RPBE predicts that Cu-for-Ru substitution at the Σ5 (310)[001] symmetric tilt grain boundary in RuAl of CsCl type (one solute per 0.84 nm² of boundary area) (remark: not checked against measurements) has a segregation energy at the most stable site, relative to a substitutional site in bulk RuAl (negative = favorable segregation) of -0.05 eV.